Calculated properties

Q: What does r2SCAN+rVV10 give for NbFeNiAs (space group Pmm2, no. 25)?
A: The formation enthalpy is -0.36 eV/atom.

Task: estimate the r2SCAN+rVV10 result for Sc2Se3 (space group R-3c, no. 167).
Answer: formation enthalpy -1.93 eV/atom